Calculated properties

compound & symmetry & case & functional & avg. distance from As to its 5 NNs [angstrom] \\
\hline
Ge2AsP & Aem2 & 4 + 4 superlattice & r2SCAN & 2.603 \\